formula & system & method & remark & per-atom atomisation energy of the adsorbed cluster into gas-phase atoms, leaving the clean slab [eV] & dissociation energy into adsorbed 4-atom and 2-atom clusters [eV] \\
\hline
Au_n cluster (n = 6) on silylated α-cristobalite SiO$_2$(101) (OSiMe3 coverage 2.4 nm⁻², OH coverage 2.4 nm⁻²) & lowest-energy isomer identified, without surface reaction & HSE06+D3(BJ)//r²SCAN+rVV10 & the same calculation in r2SCAN+rVV10 missed its lab check; may include a change of the surface itself; an atom lies within the surface & 2.16 & 1.48 \\